Calculated properties

1. VCd₃Ga₃ [R-3m]: HSEsol compression modulus 94 GPa
2. ScPt₃Ga₃ [R-3]: PBEsol compression modulus 159 GPa
3. In₃Au₆Bi₂Sb [Cm]: SevenNet-l3i5 (machine-learned potential) compression modulus 67 GPa
4. Ni4Au2Cu3 [C2/m]: MACE-MPA-0 (machine-learned potential) compression modulus 151 GPa
5. TaSe₂H [Cm]: rVV10 compression modulus 53 GPa
6. Ta₈Mo [I4/mmm]: PBEsol compression modulus 216 GPa
7. Sc₂Al₃Ge₂ [C2/m]: r²SCAN compression modulus 94 GPa
8. tetragonal PbTiO₃: PET-MAD-S 1.6+D3(BJ) (machine-learned potential) compression modulus 82 GPa [expt.: bulk modulus = 85.7 GPa (tetragonal perovskite, X-ray diffraction)]